{"formula": "Ge4La2Pd3Ti", "sg": "P-4m2", "case": "V_Pd[0] (4-fold site), 30-atom supercell", "xc": "MS1", "mean density of states in a window of roughly ±0.4 eV centred on EF [states/eV per atom]": 0.496}
{"formula": "Ag2In", "sg": "Pnma", "case": "In_Ag[0] (site 1 of 2), in the silver-rich limit, using a cell of 24 atoms", "xc": "DFT-r2SCAN", "formation energy E_f [eV]": 0.6}
{"formula": "cubic cesium cadmium chloride", "sg": "Pm-3m", "case": "V_Cs[0], 40-atom supercell", "xc": "DFT-r2SCAN", "mean outward displacement of first-shell atoms from the defect site [Å]": 0.082, "largest displacement of a host atom [Å]": 0.082}
{"formula": "Cu3Ni4Ti(100) surface", "sg": "I4/mmm", "case": "5.5 Å slab", "xc": "DFT-PBEsol", "WF [eV]": 4.7}
{"formula": "ZnGeO3", "sg": "Pnma", "case": "Si substituting for Ge, 1 in 8", "xc": "DFT-r2SCAN", "cell length a [Å]": 5.054, "b lattice parameter [Å]": 7.275, "c-axis length [Å]": 4.969, "mean dopant–neighbour distance over the 6 closest atoms [Å]": 1.821, "relative change in volume per atom [%]": -1.365}
{"formula": "CrFe3Ir4", "sg": "I4/mmm", "xc": "PET-OMat-S (machine-learned potential)", "C44 [GPa]": 243.2, "polycrystalline Poisson's ratio ν (Hill average)": 0.184, "speed of sound (longitudinal, polycrystalline) [km/s]": 5.484, "polycrystalline transverse sound velocity [km/s]": 3.412, "Debye temperature ΘD from the average sound velocity [K]": 480.9}
{"formula": "Cu2OCl2", "sg": "Fddd", "case": "S substituting for Cl, 12.5% S", "xc": "vdW-DF3-opt1", "mean density of states in a window of roughly ±0.4 eV centred on EF [states/eV per atom]": 0.614}
{"formula": "In2N3Sc(11-20) surface", "sg": "P3m1", "case": "3.5 Å slab", "xc": "DFT-r2SCAN", "CBM depth below vacuum [eV]": 3.0}
{"formula": "GeNi3Si2(100) surface", "sg": "P21/m", "case": "11.4 Å slab", "xc": "DFT-PBEsol", "γ_surf [J/m^2]": 1.7}
{"formula": "A15 Ti3Ir", "sg": "Pm-3n", "case": "Co substituting for Ti, 1 in 24", "xc": "SevenNet-0 (machine-learned potential)", "substitutional energy [eV]": 0.2}
{"formula": "Ru2PtNiAl4", "sg": "P4/mmm", "xc": "DFT-PBEsol", "C33 [GPa]": 360.3, "C44 [GPa]": 109.7, "polycrystalline Poisson's ratio ν (Hill average)": 0.281, "speed of sound (longitudinal, polycrystalline) [km/s]": 6.182, "polycrystalline transverse sound velocity [km/s]": 3.414, "Debye temperature ΘD from the average sound velocity [K]": 480.9}
{"formula": "BaGe2IrRu(100) surface", "sg": "I-4m2", "case": "17.1 Å slab", "xc": "r²SCAN+SOC", "WF [eV]": 3.8}
{"formula": "ordered W0.5Mo0.5S0.5Se1.5", "sg": "P21/m", "case": "two-dimensional structure, 2L", "xc": "TM", "calculated E_gap [eV]": 1.3}
{"formula": "BaGa3Si", "sg": "I4mm", "case": "neutral Ga vacancy (5-fold site), 45-atom cell, from the pure elements", "xc": "DFT-PBEsol", "formation energy E_f [eV]": 1.3}
{"formula": "Al4Co3Ni2Ru3(100) surface", "sg": "P2/m", "case": "6.1 Å slab", "xc": "DFT-HSE06", "calculated E_gap [eV]": 0.0}
{"formula": "AuCu2Zn", "sg": "Pmmm", "xc": "r²SCAN+SOC", "mean density of states in a window of roughly ±0.2 eV centred on EF [states/eV per atom]": 0.266, "Fermi velocity averaged over the Fermi surface [10⁵ m/s]": 10.15}
{"formula": "Cl2PtTe", "sg": "P21/m", "case": "Sb_Pt, 1 out of 8", "xc": "DFT-HSE06", "remark": "doubtful: it includes the strain energy of another functional's geometry", "substitutional energy [eV]": 1.4}
{"formula": "As2GaPd7", "sg": "I4/mmm", "case": "Pb_Ga, 1 out of 5", "xc": "r²SCAN+rVV10", "mean density of states in a window of roughly ±0.4 eV centred on EF [states/eV per atom]": 0.362}
{"formula": "La2PtAs2", "sg": "P63/mmc", "case": "P substituting for As (6-fold site), 1 in 12", "xc": "DFT-r2SCAN", "cell length a [Å]": 4.371, "c-axis length [Å]": 15.32, "mean dopant–neighbour distance over the 6 closest atoms [Å]": 3.064, "relative change in volume per atom [%]": -0.432}
{"formula": "BaCu8P4", "sg": "P-1", "case": "(100) surface, 15.1 Å film", "xc": "HISS", "mean density of states in a window of roughly ±0.2 eV centred on EF [states/eV per atom]": 0.216}
{"formula": "GaMgNiSr", "sg": "R3m", "case": "Ga_Ni[0], 32-atom supercell, referenced to the pure elements", "xc": "DFT-PBEsol", "formation energy E_f [eV]": -0.2}
{"formula": "Li9MgCo2O3", "sg": "P-3m1", "xc": "DFT-PBEsol", "cell volume per atom [Å³ per atom]": 12}
{"formula": "VNi5P", "sg": "P4/mmm", "xc": "PBEsol+DMFT", "maximum long-time d-shell magnetic moment in the paramagnetic phase [μ_B]": 1.002, "largest instantaneous d-shell magnetic moment [μ_B]": 2.085, "quasiparticle mass enhancement factor m*/mb": 1.729}
{"formula": "AuIn3Ni8Zn4", "sg": "Immm", "xc": "PET-OMat-S (machine-learned potential)", "cell volume per atom [Å³ per atom]": 14}
{"formula": "Ge3Ir2Ti3(10-10) surface", "sg": "P-62m", "case": "12.2 Å slab", "xc": "DFT-r2SCAN", "γ_surf [J/m^2]": 2.1}
{"formula": "diiron boride(100) surface", "sg": "I4/mcm", "case": "7.5 Å slab", "xc": "DFT-PBEsol", "mean density of states in a window of roughly ±0.2 eV centred on EF [states/eV per atom]": 0.873, "electron spin polarization in an energy window around EF [%]": -25.45, "maximum site-projected spin moment [μ_B]": 2.449}
{"formula": "lizardite-1T (H4Mg3O9Si2)", "case": "two-dimensional structure, 1L nanosheet", "xc": "HSE06+D3", "remark": "doubtful", "CBM depth below vacuum [eV]": 0.6}
{"formula": "CaCu2P2", "sg": "I4/mmm", "case": "neutral Ca vacancy, 25-atom cell", "xc": "DFT (LDA)", "mean density of states in a window of roughly ±0.4 eV centred on EF [states/eV per atom]": 0.198}
{"formula": "FeIrO4", "sg": "I41md", "case": "V_O[0] (next to 1 Fe and 2 Ir), 24-atom supercell", "xc": "DFT-PBEsol", "mean density of states in a window of roughly ±0.4 eV centred on EF [states/eV per atom]": 0.575, "electron spin polarization in an energy window around EF [%]": 1.97, "net spin magnetic moment per cell [μ_B]": 0.286, "maximum site-projected spin moment [μ_B]": 1.537}
{"formula": "Mo15Nb", "sg": "Pm-3m", "case": "V_Mo[0] (site 3 of 4), in the molybdenum-rich limit, using a cell of 32 atoms", "xc": "r²SCAN+D3(BJ)-ATM", "formation energy E_f [eV]": 3.6}
{"formula": "AuCuO2(10-10) surface", "sg": "P63/mmc", "case": "5.2 Å slab", "xc": "DFT-HSE06", "remark": "doubtful: it includes the strain energy of another functional's geometry", "γ_surf [J/m^2]": 0.3}
{"formula": "MoRu3Si2", "sg": "P4/mmm", "xc": "HSE12s", "mean density of states in a window of roughly ±0.4 eV centred on EF [states/eV per atom]": 0.294}